Computed values

Task: estimate the optB88-vdW result for the (101) face of HfSb₂ (space group I4/mcm, tetragonal) (film thickness 9.0 Å) (remark: doubtful: it includes the strain energy of another functional's geometry).
Answer: surface energy 0.82 J/m^2